First-principles data

* Sc₃OsC₄ (Immm): r2SCAN density of electronic states at εF 0.28 per eV per atom
* La₃CuSi₂ (Pnma): r2SCAN density of electronic states at εF 0.48 per eV per atom